First-principles data

Q: What does HSE06 on r2SCAN geometries give for an O atom (bonded to 3 Ga; 3.92 Å from the defect) at an O vacancy (charge +2; the missing O was bonded to 3 Ga; nearest metals Ga at 1.6 Å, Ga at 2.0 Å, Ga at 2.1 Å, In at 2.9 Å and Ga at 3.6 Å) in amorphous In-Ga oxide (In:Ga = 1:5) (remark: such values missed their lab check; a learned potential made the glass)?
A: The quadrupole coupling C_Q of ¹⁷O is 6.45 MHz.

Task: estimate the HSE06 on r2SCAN geometries result for an O atom (bonded to 3 In and 1 Zn; 3.74 Å from the defect) at an O vacancy (charge 0; the missing O was bonded to 1 In and 3 Zn; nearest metals Zn at 1.5 Å, In at 1.9 Å, Zn at 2.3 Å, Zn at 2.5 Å and Zn at 3.7 Å) in amorphous indium gallium zinc oxide with an atomic ratio of In:Ga:Zn = 2:1:2 (remark: such values missed their lab check; a learned potential made the glass).
Answer: quadrupole coupling C_Q of ¹⁷O -2.87 MHz

Q: What does LAK on r2SCAN geometries give for an O atom (bonded to 3 In at 2.04 to 2.20 Å) in amorphous indium-zinc oxide (5:1 In:Zn) (quenched structure 5, no defects) (remark: such values missed their lab check; a learned potential made the glass)?
A: The quadrupole coupling C_Q of ¹⁷O is 2.60 MHz.

Q: What does LAK on r2SCAN geometries give for an O atom (bonded to 3 Ga at 1.78 to 2.03 Å) in amorphous In-Ga oxide (In:Ga = 1:2) (defect-free, quenched sample 8) (remark: such values missed their lab check; a learned potential made the glass)?
A: The quadrupole coupling C_Q of ¹⁷O is 4.87 MHz.

Task: estimate the LAK on r2SCAN geometries result for an O atom (bonded to 1 In, 1 Ga and 2 Zn at 1.90 to 2.24 Å) in amorphous indium gallium zinc oxide with an atomic ratio of In:Ga:Zn = 3:2:1 (quenched structure 4, no defects) (remark: such values missed their lab check; a learned potential made the glass).
Answer: quadrupole coupling C_Q of ¹⁷O 2.42 MHz

Q: What does r2SCAN with semicore states give for an O atom (bonded to 2 Ga and 1 Zn at 1.84 to 1.98 Å) in amorphous gallium-zinc oxide (1:1 Ga:Zn) (quenched structure 3, no defects) (remark: such values missed their lab check; a learned potential made the glass)?
A: The quadrupole coupling C_Q of ¹⁷O is 4.38 MHz.

Task: estimate the r2SCAN with semicore states result for an O atom (bonded to 3 In and 1 Zn at 2.05 to 2.40 Å) in amorphous In-Zn oxide (In:Zn = 1:1) (defect-free, quenched sample 5) (remark: such values missed their lab check; a learned potential made the glass).
Answer: quadrupole coupling C_Q of ¹⁷O 3.82 MHz

Task: estimate the r2SCAN meta-GGA result for an O atom (bonded to 2 Ga and 1 Zn; 2.82 Å from the defect) at an O vacancy holding two H (charge 0; as two H on metals; the missing O was bonded to 3 Ga; nearest metals Ga at 1.9 Å, Ga at 2.1 Å, Ga at 2.6 Å, Ga at 3.0 Å and Ga at 3.4 Å) in amorphous gallium-zinc oxide (5:1 Ga:Zn) (remark: such values missed their lab check; a learned potential made the glass; the sign means little, as η is near 1).
Answer: quadrupole coupling C_Q of ¹⁷O 5.42 MHz and field-gradient asymmetry η 0.92

Q: What does HSE06 on r2SCAN geometries give for an O atom (bonded to 3 In and 1 Ga; 3.10 Å from the defect) at an O vacancy (charge +2; the missing O was bonded to 2 In and 2 Zn; nearest metals Zn at 2.2 Å, In at 2.5 Å, Zn at 2.6 Å, In at 2.7 Å and Zn at 3.6 Å) in amorphous indium gallium zinc oxide with an atomic ratio of In:Ga:Zn = 3:1:1 (remark: such values missed their lab check; a learned potential made the glass)?
A: The quadrupole coupling C_Q of ¹⁷O is 4.80 MHz.

Q: What does LAK on r2SCAN geometries give for an O atom (bonded to 3 Ga; 3.59 Å from the defect) at an O vacancy holding one H (charge +1; as H on metal; the missing O was bonded to 3 Ga; nearest metals Ga at 1.8 Å, Ga at 2.1 Å, Ga at 2.4 Å, Ga at 3.2 Å and Ga at 3.5 Å) in a-Ga$_2$O$_3$ (remark: such values missed their lab check; a learned potential made the glass)?
A: The quadrupole coupling C_Q of ¹⁷O is 5.19 MHz.

Q: What does LAK on r2SCAN geometries give for an O atom (bonded to 3 In; 3.47 Å from the defect) at an O vacancy with one H 2.4 Å away (charge -1; as H on metal; the missing O was bonded to 1 In and 2 Ga; the metals nearest to the vacant site are Ga at 1.3 Å, In at 1.9 Å, Ga at 2.2 Å, Ga at 3.6 Å and In at 3.6 Å) in amorphous indium-gallium oxide (1:1 In:Ga) (remark: such values missed their lab check; a learned potential made the glass; metals trap two of the electrons, and in HSE06 such forms are almost never as stable as charge +1)?
A: The quadrupole coupling C_Q of ¹⁷O is 4.61 MHz.

Q: What does r2SCAN with semicore states give for an O atom (bonded to 3 In and 1 Zn at 2.09 to 2.33 Å) in amorphous indium gallium zinc oxide with an atomic ratio of In:Ga:Zn = 10:1:1 (quenched structure 5, no defects) (remark: such values missed their lab check; a learned potential made the glass)?
A: The quadrupole coupling C_Q of ¹⁷O is -4.43 MHz.

Task: estimate the HSE06 on r2SCAN geometries result for an O atom (neighbours Ga at 1.96 Å (which has 4 O), Ga at 1.97 Å (4 O), In at 2.17 Å (4 O); 2.24 Å from the defect) at an O vacancy (charge +2; the missing O was bonded to 3 In and 1 Ga; nearest metals Ga at 2.0 Å, In at 2.3 Å, In at 2.7 Å, In at 2.8 Å and In at 3.1 Å) in amorphous indium-gallium oxide (3:1 In:Ga) (remark: such values missed their lab check; a learned potential made the glass; the sign means little, as η is near 1).
Answer: quadrupole coupling C_Q of ¹⁷O 5.28 MHz and field-gradient asymmetry η 0.83

Q: What does r2SCAN meta-GGA give for an O atom (bonded to 4 In; 2.43 Å from the defect) at an O vacancy (charge +2; the missing O was bonded to 3 In; nearest metals In at 2.3 Å, In at 2.3 Å, In at 2.6 Å, In at 3.0 Å and In at 3.5 Å) in a-In$_2$O$_3$ (remark: such values missed their lab check; a learned potential made the glass; includes a lasting rearrangement of the glass)?
A: The quadrupole coupling C_Q of ¹⁷O is -3.30 MHz and the field-gradient asymmetry η is 0.41.

Q: What does r2SCAN meta-GGA give for an O atom (bonded to 3 In and 1 Ga; 2.57 Å from the defect) at interstitial H (charge +1; as a hydroxyl; nearest metals In at 2.4 Å, In at 2.4 Å, In at 3.0 Å, Ga at 3.1 Å and Ga at 3.1 Å) in amorphous indium-gallium oxide (2:1 In:Ga) (remark: such values missed their lab check; a learned potential made the glass)?
A: The quadrupole coupling C_Q of ¹⁷O is 1.45 MHz and the field-gradient asymmetry η is 0.87.

Task: estimate the r2SCAN with semicore states result for an O atom (bonded to 3 Zn at 1.85 to 1.88 Å) in amorphous Ga-Zn oxide (Ga:Zn = 1:5) (defect-free, quenched sample 3) (remark: such values missed their lab check; a learned potential made the glass).
Answer: quadrupole coupling C_Q of ¹⁷O 4.82 MHz

Q: What does LAK on r2SCAN geometries give for an O atom (bonded to 2 In and 1 Ga; 3.30 Å from the defect) (the lower in coupling of 2 such) at an O vacancy (charge 0; the missing O was bonded to 2 In and 1 Ga; nearest metals In at 1.5 Å, Ga at 1.7 Å, Zn at 2.5 Å, In at 2.7 Å and Ga at 3.0 Å) in reduced-density amorphous InGaZnO$_4$ (ρ = 4.75 g cm⁻³) (remark: such values missed their lab check; a learned potential made the glass; includes a lasting rearrangement of the glass)?
A: The quadrupole coupling C_Q of ¹⁷O is 4.06 MHz.

Q: What does r2SCAN meta-GGA give for an O atom (bonded to 1 In and 2 Ga; 3.62 Å from the defect) at interstitial H (charge -1; as H on metal; nearest metals Zn at 1.8 Å, In at 1.9 Å, Ga at 2.9 Å, Zn at 2.9 Å and In at 3.1 Å) in amorphous In-Ga-Zn oxide (In:Ga:Zn = 1:4:1) (remark: such values missed their lab check; a learned potential made the glass; usually not the lowest form at this charge)?
A: The quadrupole coupling C_Q of ¹⁷O is 4.57 MHz and the field-gradient asymmetry η is 0.67.

Task: estimate the LAK on r2SCAN geometries result for an O atom (bonded to 3 Ga; 3.60 Å from the defect) at interstitial H (charge +1; as a hydroxyl; nearest metals Ga at 2.4 Å, Ga at 2.4 Å, Ga at 2.6 Å, Ga at 2.9 Å and Ga at 2.9 Å) in amorphous Ga-Zn oxide (Ga:Zn = 2:1) (remark: such values missed their lab check; a learned potential made the glass; includes a lasting rearrangement of the glass).
Answer: quadrupole coupling C_Q of ¹⁷O 3.45 MHz

Q: What does r2SCAN meta-GGA give for an O atom (bonded to 2 In and 2 Zn; 3.97 Å from the defect) at an O vacancy (charge 0; the missing O was bonded to 2 In, 1 Ga and 1 Zn; nearest metals In at 1.9 Å, Ga at 2.2 Å, Zn at 2.4 Å, In at 2.8 Å and Ga at 3.5 Å) in amorphous indium gallium zinc oxide with an atomic ratio of In:Ga:Zn = 2:3:1 (remark: such values missed their lab check; a learned potential made the glass)?
A: The quadrupole coupling C_Q of ¹⁷O is 2.14 MHz and the field-gradient asymmetry η is 0.40.

Task: estimate the LAK on r2SCAN geometries result for an O atom (neighbours Ga at 1.83 Å (which has 4 O), Zn at 1.98 Å (4 O), Zn at 2.02 Å (4 O), Zn at 2.27 Å (4 O); 2.4 Å from the defect) at interstitial H (charge -1; as H on metal; nearest metals Zn at 1.7 Å, Zn at 1.8 Å, Zn at 1.9 Å, Zn at 2.4 Å and Ga at 3.1 Å) in amorphous indium gallium zinc oxide with an atomic ratio of In:Ga:Zn = 1:3:6 (remark: such values missed their lab check; a learned potential made the glass; usually not the lowest form at this charge; includes a lasting rearrangement of the glass; the sign means little, as η is near 1).
Answer: quadrupole coupling C_Q of ¹⁷O 3.09 MHz and field-gradient asymmetry η 0.94

Q: What does LAK on r2SCAN geometries give for an O atom (bonded to 1 In and 3 Zn; 2.99 Å from the defect) at an O vacancy (charge +2; the missing O was bonded to 2 In and 2 Zn; nearest metals Zn at 2.2 Å, In at 2.5 Å, Zn at 2.6 Å, In at 2.6 Å and Zn at 3.3 Å) in amorphous In-Zn oxide (In:Zn = 1:2) (remark: such values missed their lab check; a learned potential made the glass)?
A: The quadrupole coupling C_Q of ¹⁷O is 2.81 MHz.

Task: estimate the LAK on r2SCAN geometries result for an O atom (bonded to 2 In and 2 Zn; 3.21 Å from the defect) at an O vacancy (charge 0; the missing O was bonded to 2 In and 1 Zn; nearest metals Zn at 1.2 Å, In at 1.9 Å, In at 2.1 Å, Zn at 3.2 Å and Zn at 3.4 Å) in amorphous indium-zinc oxide (1:3 In:Zn) (remark: such values missed their lab check; a learned potential made the glass).
Answer: quadrupole coupling C_Q of ¹⁷O -3.02 MHz

Q: What does LAK on r2SCAN geometries give for an O atom (bonded to 1 In, 1 Ga and 1 Zn; 2.71 Å from the defect) at interstitial H (charge -1; as H on metal; nearest metals Ga at 1.6 Å, Zn at 1.9 Å, Zn at 3.1 Å, In at 3.2 Å and In at 3.3 Å) in amorphous indium gallium zinc oxide with an atomic ratio of In:Ga:Zn = 2:1:3 (remark: such values missed their lab check; a learned potential made the glass; usually not the lowest form at this charge; includes a lasting rearrangement of the glass)?
A: The quadrupole coupling C_Q of ¹⁷O is 2.93 MHz.